DFT results

With DFT (PBEsol), we obtain for Se(P) in Sn4As3P (space group Pm-3m, #221) (1 out of 4) (remark: doubtful: it includes the strain energy of another functional's geometry) a ΔE_sub of -0.94 eV.

Calculations on Sn(Ga) (site 2 of 2) in InGa2AlAs4 (space group P1, #1) (1 out of 8) with DFT (LDA) (remark: doubtful) yield a ΔE_sub of 1.17 eV.

Calculations on W(Ti) in Hf2ZrTiN4 (space group P2/m, #10) (1 out of 4) with DFT (PBE) yield a ΔE_sub of 3.32 eV.

With PET-OMat-S (machine-learned potential), we obtain for Sn(P) (site 1 of 2) in Ga2AlN2P (space group Cm, #8) (1 out of 6) a ΔE_sub of 2.90 eV.

With DFT (r2SCAN), we obtain for Pt(Rh) (4-fold site) in MgRh6As4 (space group P-6m2, #187) (1 out of 18) a ΔE_sub of 0.39 eV.

With DFT (r2SCAN), we obtain for Co(Ni) (9-fold site) in Ni2Al5 (space group P63/mmc, #194) (1 out of 8) a ΔE_sub of 0.08 eV.

Calculations on Sb(As) (site 2 of 3) in Ga5P2As3 (space group R3m, #160) (1 out of 12) with DFT (PBE) (remark: doubtful: it includes the strain energy of another functional's geometry) yield a ΔE_sub of 0.66 eV.

Calculations on As substituting for Ge (next to 1 Ge and 3 Si) in GeSi2 (space group P1) (1 in 8) with DFT (PBEsol) (remark: doubtful) yield a ΔE_sub of 0.37 eV.

With DFT (PBEsol), we obtain for N(C) (next to 6 Ta) in tetratantalum hafnium pentacarbide (space group C2/m, #12) (1 out of 15) a ΔE_sub of -0.94 eV.

Calculations on W(Mo) in Sr2ZnMoO6 (space group I4/m, #87) (1 out of 4) with DFT (r2SCAN) (remark: doubtful) yield a ΔE_sub of -1.15 eV.

With DFT (r2SCAN), we obtain for Si(Sn) in rutile tin(IV) oxide (space group P42/mnm, #136) (1 out of 8) (remark: doubtful: it includes the strain energy of another functional's geometry) a ΔE_sub of -1.63 eV.

Calculations on Cu(Si) in NbSiAs (space group P4/nmm, #129) (1 out of 8) with DFT (PBEsol) (remark: doubtful: it includes the strain energy of another functional's geometry) yield a ΔE_sub of 1.08 eV.

With DFT (LDA), we obtain for Se(S) in zirconium monosulfide (space group P4/nmm, #129) (1 out of 16) a ΔE_sub of 0.90 eV.

With DFT (PBEsol), we obtain for Si(In) in InGaAl2O6 (space group Cm, #8) (1 out of 4) a ΔE_sub of -1.34 eV.

Calculations on Ge(Sb) in trigonal caesium antimony bromide (space group P-3m1, #164) (1 out of 4) with SevenNet-l3i5 (machine-learned potential) yield a ΔE_sub of 0.40 eV.

Calculations on N substituting for O (next to 3 Cd and 1 Sn) in inverse spinel Cd2SnO4 (space group Imma) (1 in 16) with DFT (PBE) yield a ΔE_sub of 4.46 eV.